First-principles data

* NiPd₇ [Fm3̄m]: r²SCAN V/N 15 A^3/atom
* Y5TaWO12 [P-1]: r²SCAN V/N 13 A^3/atom